DFT results

PbCrTcO6 (space group P312) was studied in r2SCAN, where its magnetic polarization J equals 0.30 T.